DFT results

Crystal; Space group; Case; Functional; Result
(11-20)-oriented TlCrOsO6 surface; #149; 10.2 Å slab; HISS; largest spin moment on one atom 1.909 μB
BaCaGa2Si2; P63/mmc; neutral Ba vacancy, 36-atom cell; r2SCAN-L; density of states within about 0.4 eV of the Fermi level 0.344 states/eV per atom
B11 TiAu; P4/nmm; Sn substituting for Ti, 1 in 16; optB88-vdW; density of states within about 0.4 eV of the Fermi level 0.630 states/eV per atom
ZnMoO4; #13; manganese incorporated on the molybdenum sublattice (MnMo), sublattice concentration 1/4; DFT (r2SCAN); substitution energy 4.39 eV
SrRuNiO6; #149; -; DFT (r2SCAN); "density of states within about 0.2 eV of the Fermi level 0.425 states/eV per atom; spin polarisation near the Fermi level 100 %; largest spin moment on one atom 1.157 μB"
Nb2Pt9Au; #123; -; MVS; density of states within about 0.4 eV of the Fermi level 0.449 states/eV per atom
Au4Cu2Li2Zn; #12; -; DFT (PBEsol); "density of states within about 0.4 eV of the Fermi level 0.267 states/eV per atom; shear modulus (Hill average) 32.38 GPa; Young's modulus (Hill average) 88.72 GPa; highest zone-centre vibration of the computed cell 392.1 cm⁻¹; energy of mixing from Au4Cu2Zn3 and Au4Cu2Li3 in the C2/m structure -10.76 meV/atom; Poisson's ratio (Hill average) 0.370"
Ir5ZnAl4; #123; -; DFT (r2SCAN); volume 13.4 Å³/atom